Calculated properties

Bi$_{3}$GaZr$_{5}$ (P6$_{3}$/mcm)
functional: DFT-r2SCAN
V$_{zz}$ at the Ga nucleus: 4.93 ×10²¹ V/m²
η of the EFG at Ga: 0.00
unsigned quadrupole coupling constant (QCC) of Ga: 20.4 MHz
highest Ga NQR frequency: 10.2 MHz
V$_{zz}$ at the Bi nucleus: -15.5 ×10²¹ V/m²
η of the EFG at Bi: 0.58

NpGeBr$_{6}$ (C2/m)
functional: r2SCAN+rVV10
electron effective mass m$_{e}$* at 11° from a: 2.7 m_e
conduction-band effective mass at 11° from the normal to the (001) plane: 25 m_e